Task: estimate the LAK on r2SCAN geometries result for an O atom (bonded to 4 Ga; to 3 Ga without the defect; 3.33 Å from the defect) at interstitial H (charge -1; as a hydroxyl; nearest metals Ga at 2.4 Å, Ga at 2.4 Å, Ga at 2.4 Å, Ga at 2.5 Å and Ga at 2.8 Å) in amorphous In-Ga-Zn oxide (In:Ga:Zn = 1:4:1) (remark: such values missed their lab check; a learned potential made the glass; it may ionize in a larger cell; metals trap two of the electrons, and in HSE06 such forms are almost never as stable as charge +1).
Answer: ¹⁷O C_Q 3.72 MHz

Q: What does HSE06 on r2SCAN geometries give for an O atom (bonded to 2 In and 1 Ga at 1.84 to 2.13 Å) in amorphous InGaZnO4 (cooled at 270 K/ps) (defect-free, quenched sample 8) (remark: such values missed their lab check; a learned potential made the glass)?
A: The ¹⁷O C_Q is 5.34 MHz.

Task: estimate the HSE06 on r2SCAN geometries result for an O atom (bonded to 4 In; 2.85 Å from the defect) at interstitial H (charge -1; as a hydroxyl; nearest metals In at 2.6 Å, In at 2.7 Å, In at 2.8 Å, In at 2.9 Å and In at 3.0 Å) in amorphous form of In<sub>2</sub>O<sub>3</sub> (remark: such values missed their lab check; a learned potential made the glass; metals trap two of the electrons, and in HSE06 such forms are almost never as stable as charge +1; includes a lasting rearrangement of the glass).
Answer: ¹⁷O C_Q 1.64 MHz

Q: What does r2SCAN give for an O atom (bonded to 3 In and 1 Ga; 3.34 Å from the defect) at an O vacancy holding two H (charge +2; as one H on metal and a hydroxyl; the missing O was bonded to 2 In, 1 Ga and 1 Zn; nearest metals In at 2.0 Å, In at 2.2 Å, Ga at 2.2 Å, Zn at 2.9 Å and Ga at 3.4 Å) in In-Ga-Zn oxide (amorphous, 3:1:2 metal atomic ratio) (remark: such values missed their lab check; a learned potential made the glass; the sign means little, as η is near 1)?
A: The ¹⁷O C_Q is 3.43 MHz and the asymmetry parameter of the nuclear quadrupole interaction is 0.98.